wurtzite AlN, Sc–Ca defect pair (Sc_{Al}–Ca_{Al}), charge +1, spin 1, about Cs symmetry, nucleus: Al with 4 N at 1.86 to 1.90 Å, 1.9 Å from the atom with the most spin, mean of 2 alike by DFT-HSE06 -> quadrupole coupling eQVzz/h of ²⁷Al 6.63 MHz, field-gradient asymmetry η 0.46, net spin on the atom (in its Voronoi cell) -0.004 electrons, net s spin on the atom (in its PAW sphere) -0.003 electrons, net p spin on the atom (in its PAW sphere) -0.006 electrons, net d spin on the atom (in its PAW sphere) 0.003 electrons